{"formula": "Cs₂HgBr₄ (dicesium mercury tetrabromide)", "sg": "P2₁/c", "xc": "r²SCAN+rVV10", "magnetic moment [μB per atom]": 0.00}
{"formula": "AlF₃·H₂O", "sg": "Cm", "xc": "r²SCAN+rVV10", "magnetic moment [μB per atom]": 0.00}
{"formula": "SnCs₂GeF₆", "sg": "Pm", "xc": "rev-vdW-DF2", "magnetic moment [μB per atom]": 0.00}
{"formula": "Cs₂WS₄ (cesium tetrathiotungstate)", "sg": "Pm", "xc": "r²SCAN+rVV10", "magnetic moment [μB per atom]": 0.00}
{"formula": "PbTl₂Cl₄", "sg": "I4̄2d", "xc": "r²SCAN+rVV10", "magnetic moment [μB per atom]": 0.00}
{"formula": "YF₃ (yttrium(III) fluoride)", "sg": "P6₃/mmc", "xc": "HSE06", "magnetic moment [μB per atom]": 0.00}
{"formula": "SrB", "sg": "Cmcm", "xc": "r2SCAN", "magnetic moment [μB per atom]": 0.00}
{"formula": "Ag₂TlSiTe₄", "sg": "I4̄2m", "xc": "r2SCAN", "magnetic moment [μB per atom]": 0.00}